First-principles data

a lone Nb adatom at a square-microfaceted A step on Os(0001) was studied in transition-state theory on r2SCAN+rVV10 (remark: this method missed its lab check on barriers), where its rate per path of hopping on the terrace (25 °C) equals 1200 s⁻¹, its rate per path of hopping on the terrace (100 °C) equals 94000 s⁻¹, its rate per path of hopping on the terrace (250 °C) equals 1.3e+07 s⁻¹ and its rate per path of hopping on the terrace (400 °C) equals 2e+08 s⁻¹. Within DD-RSH-CAM, tantalum in an interstitial position in wurtzite AlN is found to have a distance from the Ta atom to its nearest neighbour, N (charge -2) of 2.04 Å. Within G0W0@ωB97X-D3(BJ)//ωB97X-D3(BJ), gaseous HNO3 (name: nitric acid) is found to have a binding energy of occupied level 1 (counted from the highest, with levels of like energy grouped) of 12.6 eV, a binding energy of occupied level 2 (counted from the highest, with levels of like energy grouped) of 12.9 eV, a binding energy of occupied level 3 (counted from the highest, with levels of like energy grouped) of 13.4 eV, a binding energy of occupied level 4 (counted from the highest, with levels of like energy grouped) of 14.0 eV, a binding energy of occupied level 5 (counted from the highest, with levels of like energy grouped) of 17.2 eV and a binding energy of occupied level 6 (counted from the highest, with levels of like energy grouped) of 19.1 eV. Within HSE06 on r2SCAN geometries, an H atom (neighbours In at 1.86 Å (which has 3 O), In at 1.88 Å (5 O); nearest O at 2.56 and 2.66 Å) at an O vacancy with one H 2.3 Å away (charge -1; as H on metal; the missing O was bonded to 2 In and 2 Ga; the metals nearest to the vacant site are In at 1.8 Å, Ga at 2.2 Å, In at 2.4 Å, Ga at 2.4 Å and In at 2.8 Å) in amorphous indium gallium zinc oxide with an atomic ratio of In:Ga:Zn = 3:2:1 (remark: such values missed their lab check, which had only other elements; a learned potential made the glass; metals trap two of the electrons, and in HSE06 such forms are almost never as stable as charge +1) is found to have a quadrupole coupling C_Q of ²H of 0.053 MHz and a field-gradient asymmetry η of 0.56. Within PBEsol, interstitial O in ZnTe (F-43m) (in the lowest form on its migration path) (remark: not checked against measurements) is found to have a lowest principal value of the elastic dipole (positive if it expands the crystal) (charge 0) of 1.9 eV, a middle principal value of the elastic dipole (positive if it expands the crystal) (charge 0) of 2.2 eV and a highest principal value of the elastic dipole (positive if it expands the crystal) (charge 0) of 7.9 eV. Within HSE06, the manganese–silicon complex (Mn_Ga–Si_Ga) in α-GaN (charge 0, spin 5/2, about Cs symmetry, nucleus: Ga with 4 N at 1.91 to 1.96 Å, 3.18 Å from the atom with the most spin) is found to have a quadrupole coupling eQVzz/h of ⁶⁹Ga of -11.1 MHz, a field-gradient asymmetry η of 0.30, a net spin on the atom (in its Voronoi cell) of 0.009 electrons, a net s spin on the atom (in its PAW sphere) of 0.002 electrons, a net p spin on the atom (in its PAW sphere) of 0.003 electrons and a net d spin on the atom (in its PAW sphere) of 0.002 electrons. The zinc–hydrogen complex (Zn_Ga–H_i) in monoclinic Ga2O3 (charge +1, spin 1/2, on the Ga site with 4 O at a mean 1.84 Å, about C1 symmetry, nucleus: Zn with 4 O at 1.84 to 2.04 Å, part of the defect, 2.01 Å from the atom with the most spin) was studied in HSE06 (remark: the isotropic part lacks core polarization), where its isotropic ⁶⁷Zn hyperfine coupling a equals -12.8 MHz and its axial ⁶⁷Zn hyperfine coupling b (A∥ = a + 2b) equals -1.32 MHz. Within r2SCAN ΔSCF on r2SCAN+rVV10 geometries, a C atom (in a molecule with no bond to the surface; bonded to 2 H and 2 C; one of 2 alike) of intact adsorbed BuPO3H2 on amorphous SiO2 with 4.1 OH per nm² (coverage 0.69 per nm²) (remark: not checked against measurements; one small patch, and a learned potential made the glass; the surface is metastable, as it has a lower form) is found to have a core-level C 1s binding-energy shift (relative to C bonded to 2 H and 2 C in gaseous BuPO3H2, a mean over 2 such atoms) of -0.74 eV, an initial-state part of the C 1s shift (relative to C bonded to 2 H and 2 C in gaseous BuPO3H2, a mean over 2 such atoms) of -0.03 eV and a final-state (screening) part of the C 1s shift (relative to C bonded to 2 H and 2 C in gaseous BuPO3H2, a mean over 2 such atoms) of -0.71 eV. Cadmium at the germanium position in cristobalite-like GeSe2 (I-42d, #122) was studied in HSE06, where its distance from the Cd atom to its nearest neighbour, Se (charge 0) equals 2.48 Å, its displacement of the Cd atom from the lattice site (charge 0) equals 1.66 Å, its distance from the Cd atom to its nearest neighbour, Se (charge -2) equals 2.61 Å and its displacement of the Cd atom from the lattice site (charge -2) equals 0.03 Å. a polar Pca2_1 ZrO2(001) slab between the (0001) faces of two zirconium electrodes shorted together (film thickness: 8 cation planes, electrodes: hcp Zr strained to the film, interfaces: abrupt, single domain, P reference: cubic fluorite) was studied in TASK on r2SCAN+rVV10 geometries (remark: not checked against measurements; the electrode is strained by up to 6.2%; an electrode reconstructed), where its out-of-plane electric field in the film (negative if it opposes the polarization) equals -1.2 MV/cm. substitutional C on an outer-layer N site of a free-standing MoSi2N4 monolayer was studied in dielectric-dependent range-separated hybrid r2SCAN, where its most stable charge with Fermi level in mid gap equals -1 e, its highest stable charge equals 0.00 e and its lowest stable charge equals -1 e. A Ti atom (in C6H14O2Ti; bonded to 2 O, and to 3 O of the surface) of the adsorbed product of the step O-H* + O-Ti(OiPr)3* → (O)2Ti(OiPr)2* + iPrOH (earlier: Ti(OiPr)4 binds at O-H and loses OiPr as iPrOH) on hydroxylated monoclinic HfO2(-111) surface (2.3 terminal OH/nm², 2.3 bridging OH/nm²) (coverage 0.76 × 10¹⁴ cm⁻²) was studied in r2SCAN ΔSCF on r2SCAN+rVV10 geometries (remark: not checked against measurements; the product may have lower forms; less sure for a transition metal in a compound), where its core-level Ti 2p3/2 binding-energy shift (relative to Ti bonded to 4 O in gaseous Ti(OiPr)4) equals -0.11 eV, its initial-state part of the Ti 2p3/2 shift (relative to Ti bonded to 4 O in gaseous Ti(OiPr)4) equals 1.02 eV and its final-state (screening) part of the Ti 2p3/2 shift (relative to Ti bonded to 4 O in gaseous Ti(OiPr)4) equals -1.13 eV. Br on O's site in ferroelectric LiTaO3 (R3c) (with the pure elements as reservoirs) was studied in r2SCAN with HSE06 band edges (remark: not checked against measurements), where its formation energy with Fermi level in mid gap equals 4.03 eV and its most stable charge with Fermi level in mid gap equals 1 e. Within r2SCAN, bromine in an interstitial position in RuSi (Pm-3m, #221) (most favorable site, Br coordination: 2 Si + 4 Ru, host Si off-lattice) is found to have a Bader charge of Br of -0.84 e and a Bader volume of Br of 15.4 Å³. Within PBE0-D3(BJ)/SMD//B3LYP-D4 with no outer waters, the aqueous conversion of [Cu(NH3)4(H2O)]³⁺ (square pyramidal, singlet) to [Cu(NH3)4(H2O)2]³⁺ (octahedral, singlet) (reaction balanced with liquid water) (remark: not checked against measurements) is found to have a standard Gibbs energy change at 25 °C of -3.7 kJ/mol. the reaction of HF with Sn(OH)F2–OSn(OH)3 (model compound for SnO2) that cleaves the Sn–O linkage in aqueous solution (+3 explicit H₂O, c(etchant) = 1 mol/L, metal first coordinates the entering group, alternative to the most favorable path found) was studied in ωB97M-V/SMD//B3LYP-D4 (remark: this method missed its lab check; the metal has fewer neighbors than in many solids, so may react far more easily than its film; the metal may hold too few waters; ωB97M-V's barriers on metals are below measured ones; forms with a further bridge, which can be much lower, were left out), where its Gibbs energy barrier at 25 °C (largest rise from the reactants or any minimum reached first) equals 63.4 kJ/mol. Within transition-state theory on RPBE, an isolated Co adatom on Mo(110) whose top layer contains Cu at a fraction of 1/4 (remark: not checked against measurements; functionals disagree on its spin; the added element's arrangement is assumed; the prefactor is assumed, and may be tenfold off) is found to have a rate per path of hopping in the easiest direction (25 °C) of 53 s⁻¹, a rate per path of hopping in the easiest direction (100 °C) of 11000 s⁻¹, a rate per path of hopping in the easiest direction (250 °C) of 5.3e+06 s⁻¹ and a rate per path of hopping in the easiest direction (400 °C) of 1.8e+08 s⁻¹. Within PBEsol, randomly distributed Mg_Ir substitutional defects in Ir (Fm-3m, #225) (concentration of 2.9 per 100 host sites) is found to have a density of 22.0 g/cm³ and a volume change from the perfect crystal with as many sites (uncertain by 0.5 points or more) of 0.1 %. Within r2SCAN+rVV10, the reaction I(g) → I(surface) on I-covered CoSi2(111), Si-Co-Si trilayer terminated (3.6 I per nm², starting from the bare surface) (surface area of 1.10 nm² per cell) (remark: not checked against measurements) is found to have a mean reaction energy (from zero up to this coverage) of -2.71 eV. Palladium at the tin position in rutile SnO2 (P4_2/mnm, #136) (charge -1, spin 1/2, about C2h symmetry, nucleus: Sn with 6 O at 2.00 to 2.08 Å, 3.19 Å from the atom with the most spin, mean of 2 alike) was studied in HSE06 (remark: the isotropic part lacks core polarization), where its isotropic ¹¹⁹Sn hyperfine coupling a equals 92.1 MHz and its axial ¹¹⁹Sn hyperfine coupling b (A∥ = a + 2b) equals -5.70 MHz. The selenium–tellurium complex (Se_Si–Te_Si) in diamond cubic Si (charge +2, atom: Si with 3 Si at 2.34 to 2.35 Å and 1 Se at 2.40 Å, 2.4 Å from the defect) was studied in PBEsol ΔSCF on r2SCAN geometries (remark: such values missed their lab check; one k-point can split like atoms by about 0.3 eV; the frozen core may make Si's shifts 10 to 20% too large; less sure, as charge may have moved towards the hole), where its core-level Si 2p binding-energy shift (relative to the perfect crystal) equals 1.13 eV. an SnS-type monolayer of SnGeS2 (Ge and S above, Sn and S below) (uniform polarization reversal at fixed lattice) was studied in HSE06 on r2SCAN+rVV10 geometries (remark: not checked against measurements; not at this method's own saddle), where its switching barrier equals 411.12 meV per 4-atom cell. Within HSE06, Pd on Zn's site in wurtzite ZnO (P63mc) (in its lowest form at each charge) (remark: not checked against measurements) is found to have a lowest principal value of the elastic dipole (positive if it expands the crystal) (charge 0) of 3.0 eV, a middle principal value of the elastic dipole (positive if it expands the crystal) (charge 0) of 3.7 eV and a highest principal value of the elastic dipole (positive if it expands the crystal) (charge 0) of 7.9 eV. Within r2SCAN, N on P's site next to O on P's site in zinc-blende InP (F-43m) (charge -1, C1 but nearly Cs symmetry, local vibrational mode: the 4th highest of 5) is found to have a harmonic wavenumber of 384 cm-1 and a harmonic wavenumber (¹⁸O in place of ¹⁶O at the defect's O) of 366 cm-1.